Computed values

We ran transition-state theory on optB88-vdW//r2SCAN+rVV10 (no better than guessing on published processes) on the initial uptake of MoCl5 after the inhibitor acetic acid (100 Pa; a full layer wherever it stays) on bare W(110) versus amorphous Si3N4 with surface densities of 4.3 nm⁻² NH2 and 4.3 nm⁻² NH (precursor pressure of 10 Pa) (remark: r2SCAN+rVV10 missed its lab check on sticking probabilities; first steps on ideal surfaces, not a film's selectivity; one patch of a glass that a learned potential made; the limits are for a further step that takes 1 s or no time; the slab has a lower form; this approach missed its lab check on selectivity; uptake on Si3N4 is rough; uptake on W(110) may be too low) and found that its lower limit of log_10[R_uptake(W(110))/R_uptake(Si3N4)] at 250 °C is -16.4 and its upper limit of the common logarithm of the uptake rate on W(110) divided by that on Si3N4, 250 °C is 2.6.